DFT results

Y5Pt2In4 (Pbam) was studied in r²SCAN, where its bulk modulus equals 76 GPa.
Within r²SCAN, orthorhombic ZrPdAu (Pnma) is found to have a bulk modulus of 165 GPa.
tetragonal MgInAlTe₄ (I-4) was studied in r²SCAN+rVV10, where its bulk modulus equals 30 GPa.
monoclinic titanium oxide sulfate (TiO(SO₄)) (C2/c) was studied in r²SCAN, where its bulk modulus equals 72 GPa.